DFT (r2SCAN) run on CuBS2 (space group I-42d), ε_[110] = -0.5%, uniaxial finished: static ε_r = 9.1
DFT-PBEsol run on Zn6Se5S (space group P31m) finished: static ε_r = 9.8